DFT results

| Compound | Symmetry | System | Method | Remark | Result | measured |
|---|---|---|---|---|---|---|
| RuCoNiSi6 | I4mm | - | DFT-r2SCAN | - | unit-cell edge length a 3.773 Å; cell length c 16.89 Å; density 5.349 g/cm3; avg. NN distance rNN 2.319 Å; shortest Co nearest-neighbour distance 2.285 Å; longest Co–neighbour distance in the first coordination sphere 2.313 Å | - |
| In4PN3 | P-43m | - | DFT-PBE | - | bulk modulus B0 98 GPa | - |
| Ga3Al3As5Sb | P3m1 | -1% biaxial strain in the (0001) plane | PET-OMat-S (machine-learned potential) | - | strain energy 2.121 meV/atom; ⟨σ∥⟩ (tension positive) -1.409 GPa | - |
| HfW2N3 | P-3m1 | - | MACE-MPA-0 (machine-learned potential) | doubtful: it relaxed to a cell whose proportions differ from the given one's by over 8% | atomic volume 11 Å^3/atom | - |
| cubic potassium hexafluorosilicate | Fm-3m | +3% [111] uniaxial strain | MACE-MPA-0 (machine-learned potential) | - | strain energy 0.995 meV/atom; σ (uniaxial, tension positive) 0.677 GPa | - |
| GeSb2SeTe3 | Imm2 | - | DFT-PBEsol | - | ΔEf 0.0 eV per atom | - |
| Ga6AlAs3Sb4 | R3m | - | DFT-r2SCAN | - | density of electronic states g(E) within roughly 0.4 eV on either side of the Fermi level 0.034 states/eV per atom | - |
| Mn7Co | Cmmm | - | DFT-PBEsol | - | ΔEf 0.1 eV per atom | - |
| Na2YAuF6 | Fm-3m | - | PET-MAD-S 1.6 (machine-learned potential) | - | atomic volume 19 Å^3/atom | - |
| BaCoF4 | Cmc21 | biaxially strained by +1% in the (001) plane | DFT-r2SCAN | - | longest Ba–neighbour distance in the first coordination sphere 2.833 Å; lattice strain perpendicular to the (001) planes -1.183 % | - |
| ordered Sn0.125Si0.375Ge0.5 | P-4m2 | -1.6% [001] uniaxial strain | GFN1-xTB (tight binding) | - | atomic volume 24 Å^3/atom | - |
| CdMnTe2 | Cm | biaxially strained by +1.5% in the (001) plane | DFT-PBEsol | - | CBM effective mass 1.21 m_0 | - |
| ZnN2H4S | P21 | - | PET-OMAD-S (machine-learned potential) | - | bulk modulus B0 29 GPa | - |
| zinc chloride | - | 2D slab | LAK | - | VBM depth below vacuum 8.4 eV | - |
| CsRbZrF6 | P-3m1 | - | DFT-r2SCAN | - | unit-cell edge length a 6.276 Å; cell length c 9.723 Å; density 4.242 g/cm3; avg. NN distance rNN 2.237 Å; shortest Cs nearest-neighbour distance 3.006 Å; longest Cs–neighbour distance in the first coordination sphere 3.230 Å | - |
| 10H-zinc sulfide | - | - | DFT-PBE | - | ΔEf -0.9 eV per atom | ZnS (phase not stated): formation enthalpy = -202.9 kJ/mol (298 K) |